Formula	System	Functional	Remark	Estimated kinetic energy of outward center-of-mass motion of escaped SiF for a recoil of 8.498 eV [eV]	Estimated kinetic energy of outward center-of-mass motion of escaped SiF for a recoil of 9.091 eV [eV]
initially clean Si(100)-p(2×2) (asymmetric dimers) with 6.8 F/nm² added	recoil ejection of SiF from the surface, SiF recoiling as a unit along the outward normal, bound to the surface by 3 Si–Si bonds, its Si initially 1.51 Å below the uppermost atom, 1.18 nm² supercell at 0 K	r2SCAN molecular dynamics	not checked against measurements	0.34	1.08